Calculated properties

r²SCAN predicts that Li3PaU2Se6 [C2/m] has a calculated Eg^SOC of 0.00 eV.

r²SCAN+rVV10 predicts that RbZrCl5 [C2/c] has an average volume of rubidium atoms by Bader partitioning of 28.8 Å^3, an average volume of zirconium atoms by Bader partitioning of 11.8 Å^3 and an average volume of chlorine atoms by Bader partitioning of 32.3 Å^3.

r²SCAN gives Nb3Mn8Ga [R3m] a d ln μ/d ln V of the magnetic moment μ of 2.09 and a B of 85.3 GPa.

HSE predicts that neodymium tribromide [Cmcm] (remark: 4f levels left out) has a calculated bandgap of 3.65 eV.